Simulation summary

At the r2SCAN+rVV10 level, the ligand transfer Cl* + Hacac → acac* + HCl, which hands acac to a top Ga atom (originally bonded to 3 N and 2 Cl) on GaN(0001) with 0.75 ML Cl (relative to top-layer Ga) (lateral cell area of 1.05 nm²) (remark: other bonds change too; the polar slab has an unscreened field) shows a bond distance of the new O–Ga bond in the final state of 2.02 Å.